crystal; space group; system; functional; remark; formation energy referenced to P_Ni, for the Wyckoff 4c Ni site with nearest-neighbor Si at 2.32 Å [eV]
Ni2Si; Pnma; P on Si's site near Si on Ni's site, replacing one 4c Ni atom whose nearest neighbor is Si at 2.32 Å; RPBE; not checked against measurements; -0.31